First-principles data

Compound, System, Theory, Remark, Lowest activation energy for migration along the boundary minus that in the bulk [eV], "Migration barrier in the easiest direction minus the bulk's, plus the segregation energy [eV]"
diffusion of the Sc self-interstitial along the Σ3 (112)[1-10] symmetric tilt grain boundary in L12 Al3Sc, -, r2SCAN meta-GGA, "not checked against measurements; a path might leave an antisite behind; may depend on the cell's width; the defect's lowest form includes an antisite, and might come apart", 1.59, -1.91
diffusion of the pair of substitutional Si and a vacancy on Ta sites along the (11-22) twin boundary in WC-type TaN, -, DFT (PBEsol), not checked against measurements; not relaxed in its magnetic state, -1.01, -4.22
diffusion of the interstitial B along the Σ5 (310)[001] symmetric tilt grain boundary in fluorite NiSi2, -, DFT (PBEsol), not checked against measurements; a path might leave an antisite behind; some host atoms leave their sites in the lowest form, 1.54, -1.65
diffusion of the Si self-interstitial along the coincidence interface of B20 CoSi(001) with bcc Ta(110), "heterointerface cell of 6:15 surface cells at 1°, Ta lattice strained to fit by 2.7% and -3.2%", r2SCAN meta-GGA, "this method missed its lab check; an idealized interface; the host has moments that may be an artifact; not relaxed in its magnetic state; the defect's lowest form includes an antisite, and might come apart; r2SCAN probably overstates its magnetism; the interface was relaxed in a higher electronic state", 0.90, -3.71